We ran HSE on the point defect Mn_Si in c-silicon (charge -1, spin 2, about Cs symmetry, nucleus: Si with 3 Si at 2.32 to 2.36 Å and 1 Mn at 2.43 Å, 2.43 Å from the atom with the most spin, mean of 2 alike) (remark: may be spin-contaminated; the isotropic part lacks core polarization) and found that its A_iso(²⁹Si) is 25.7 MHz and its anisotropic part b of the silicon-29 hyperfine interaction (where A∥ = a + 2b) is 1.79 MHz. We ran PBEsol on HSE06 geometries on the V_N-F_O complex in disilicon dinitride oxide (Cmc2_1, No. 36) (charge -1, spin 1/2, about C1 symmetry, nucleus: Si with 1 O at 1.63 Å and 3 N at 1.72 to 1.73 Å, 2.99 Å from the atom with the most spin) (remark: the isotropic part lacks core polarization) and found that its A_iso(²⁹Si) is -34.6 MHz and its anisotropic part b of the silicon-29 hyperfine interaction (where A∥ = a + 2b) is -1.93 MHz. We ran DD-PBE0 on HSE06 geometries on the C_N-Al_Si complex in β-silicon nitride (charge +1, spin 1/2, on the N site with 3 Si at a mean 1.73 Å, about C1 symmetry, nucleus: Si with 4 N at 1.70 to 1.90 Å, 2.72 Å from the atom with the most spin) (remark: the isotropic part lacks core polarization) and found that its A_iso(²⁹Si) is -15.2 MHz and its anisotropic part b of the silicon-29 hyperfine interaction (where A∥ = a + 2b) is -1.95 MHz. When the N_i-N_i complex in 4H-silicon carbide (P6_3mc, No. 186) (4H polytype, charge -1, spin 1/2, about C1 symmetry, nucleus: Si with 4 C at 1.85 to 1.90 Å, 2.52 Å from the atom with the most spin) is calculated with r2SCAN on HSE06 geometries (remark: this charge is never the stable one; the isotropic part lacks core polarization), the A_iso(²⁹Si) is -135 MHz and the anisotropic part b of the silicon-29 hyperfine interaction (where A∥ = a + 2b) is -11.7 MHz. We ran DD-PBE0 on HSE06 geometries on interstitial F in zinc-blende SiGe (F-43m) (an ordered alloy, charge 0, spin 1/2, about Cs symmetry, nucleus: Si with 4 Ge at 2.38 to 2.40 Å, 5.51 Å from the atom with the most spin) (remark: this charge is never the stable one; the isotropic part lacks core polarization) and found that its A_iso(²⁹Si) is -31.9 MHz and its anisotropic part b of the silicon-29 hyperfine interaction (where A∥ = a + 2b) is -2.47 MHz. When the point defect N_O in alpha-quartz silicon dioxide (charge +1, spin 1, about C1 symmetry, nucleus: Si with 3 O at 1.58 to 1.59 Å and 1 N at 1.81 Å, 1.81 Å from the atom with the most spin) is calculated with PBEsol on HSE06 geometries (remark: HSE06, which gave the structure, may spread the hole too far; the isotropic part lacks core polarization), the A_iso(²⁹Si) is 20.3 MHz and the anisotropic part b of the silicon-29 hyperfine interaction (where A∥ = a + 2b) is -0.41 MHz.